DFT results

As measured, SrGa2S4 (orthorhombic, Fddd) has a band gap of 4.4 eV. Calculations on SrGa2S4 (space group I-4) with r2SCAN meta-GGA yield a computed band gap of 3.42 eV.
Calculations on monoclinic NbBrCl₃ (space group C2/m) with r2SCAN+rVV10 yield a density of 3.63 g/cm³, an energy above competing phases of 2 meV/atom and a cohesive energy of 3.92 eV/atom.
Calculations on monoclinic NbLi₅O₅ (space group C2/m) with r2SCAN+rVV10 yield a magnetic moment of 0.00 μB per atom.
Calculations on rhombohedral Zn₄LiP₃ (space group R-3m) with r2SCAN meta-GGA (remark: without LO-TO splitting) yield a highest zone-center phonon of 345 cm⁻¹.
With phonons alone in PBEsol, at 300 K, we obtain for tetragonal CoLiSi₄ (space group I4/mcm) a mean free path of electrons at 300 K of 22.3 nm.
Calculations on monoclinic LuBa₂KSi₂O₈ (space group C2/c) with r2SCAN meta-GGA yield a formation energy of -3.23 eV per atom.
With r2SCAN meta-GGA, we obtain for rhombohedral Ag₃RbCs₂Sb₂ (space group R-3m) a computed least direct gap of 1.77 eV and a computed band gap with spin-orbit coupling of 1.59 eV.
With r2SCAN+rVV10, we obtain for hexagonal Rh₃Os₃Pr₂B₄ (space group P6/mmm) (remark: 4f levels left out) a computed band gap of 0.00 eV.
Calculations on BaPtP (space group P63/mmc) (wavelength: 633, thickness: 10) with r2SCAN, from the optical spectrum yield a plasma energy of the free electrons of 4.63 eV.
With DFT (PBEsol), we obtain for monoclinic SrLi₃GeN₂ (space group P2₁/m) a lowest plasma frequency of any direction of 0.43 eV, a highest plasma frequency of any direction of 4.80 eV, a root-mean-square Fermi velocity of 7.62 10⁵ m/s, a resistivity times mean free path of 46.0 10⁻¹⁶ Ω m², a resistivity times mean free path, along the best axis of 16.2 10⁻¹⁶ Ω m² and a spin polarisation of the current, negative for the minority spin of 0.0 %.
With r2SCAN meta-GGA, we obtain for AuCu3-type Ga₃Sc a formation energy of -0.51 eV per atom.
With r2SCAN meta-GGA, we obtain for ReBeB2 (space group P-6m2) a formation energy of -0.20 eV per atom.
With r2SCAN meta-GGA, we obtain for monoclinic LiBiC₂O₆ (space group P2₁/m) an electronic permittivity by r2SCAN of 3.61.
With a learned potential, at 300 K with vibrations, on a structure that the potential relaxed and DFT didn't, we obtain for orthorhombic In₉Pd₂Rh₅La (space group Amm2) a volume at 300 K with vibrations by a learned potential of 18.90 Å³ per atom.
Calculations on orthorhombic Sn₄NiLu (space group Cmmm) with r2SCAN meta-GGA yield a share of sunlight that a flat surface absorbs of 34 %, a plasmonic quality −ε1/ε2 at 633 nm of 0.34, a reflectance at 633 nm of 64 %, a transmittance of daylight through a film 10 nm thick of 19 %, a contrast of the reflectance between polarisations at 633 nm of 1 points and a ratio of the second-greatest to the greatest of the three principal plasma energies of 0.90.
With isotropic Eliashberg theory in PBEsol, we obtain for hexagonal SnPtLu (space group P-62m) a superconducting temperature by isotropic Eliashberg theory of 0.0 K.